Calculated properties

According to DD-r2SCANH with spin-orbit coupling, rhombohedral perovskite KNbO3 has a computed band-gap energy of 4.32 eV.